crystal & system & method & remark & result \\
\hline
α-cristobalite SiO$_{2}$(101) with 4.9 Q³ silanols/nm² & C atom (in a molecule with no bond to the surface; bonded to H, 2 C and Ru; C-C 1.44 to 1.52 Å, C-Ru 2.16 Å; one of 4 alike) of intact adsorbed (benzene)(1,3-cyclohexadiene)ruthenium, at a coverage of 0.61/nm² & PBEsol ΔSCF on r²SCAN+rVV10 geometries & not checked against measurements & core-level C 1s binding-energy shift (relative to C bonded to H, 2 C and Ru in gaseous Ru(C6H6)(chd), 1.43, 1.52 and 2.16 Å from its heavy neighbours) 0.20 eV \\
adsorbate-free Ru(0001) & C atom (in C5H4; bonded to H and 2 C, and to Ru of the surface; C-C 1.41 to 1.47 Å, C-surface Ru 2.46 Å; one of 2 alike) of the adsorbed product of the step C5H5* → C5H4* + H* (earlier: Cp is adsorbed alone), at a coverage of 0.99/nm² & r²SCAN ΔSCF on r²SCAN+rVV10 geometries & not checked against measurements; the product may have lower forms & core-level C 1s binding-energy shift (relative to C bonded to H and 2 C in gaseous CpH, 1.35 and 1.46 Å from its heavy neighbours, after adding the adsorbate-free surface's work function) -1.21 eV; initial-state part of the C 1s shift (relative to C bonded to H and 2 C in gaseous CpH, 1.35 and 1.46 Å from its heavy neighbours, after adding the adsorbate-free surface's work function) 1.97 eV; final-state (screening) part of the C 1s shift (relative to C bonded to H and 2 C in gaseous CpH, 1.35 and 1.46 Å from its heavy neighbours, after adding the adsorbate-free surface's work function) -3.18 eV \\